First-principles data

formula	system	theory	remark	result
pristine Ru(0001)	surface Ru atom (bonded to 9 Ru, and to Cl of the adsorbate; level with the adsorbate-free surface's top heavy atom; one of 9 alike) beside the adsorbed product of the step MoCl5 → MoCl4* + Cl*, θ = 0.99 nm⁻²	RPBE ΔSCF on r²SCAN+rVV10 geometries	its lab check passed, but had no case like this; the product may have lower forms	Ru 3d5/2 binding energy (referenced to the Fermi level, calibrated to one measured line) 279.74 eV; Ru 3d5/2 binding energy shift relative to the substrate peak -0.26 eV
clean RuAl(110)	surface Ru atom (bonded to 6 Al and 4 Ru, and to C and Mg of the adsorbate; 0.2 Å above the adsorbate-free surface's top heavy atom; one of 2 alike) beside intact adsorbed MgCp2, θ = 1.00 nm⁻²	RPBE ΔSCF on r²SCAN+rVV10 geometries	its lab check passed, but had no case like this; partly dissociated, with a bond stretched by over 18%; its calibration, in a metal, may not carry over; at best metastable, as a reacted form is lower	Ru 3d5/2 binding energy (referenced to the Fermi level, calibrated to one measured line) 278.84 eV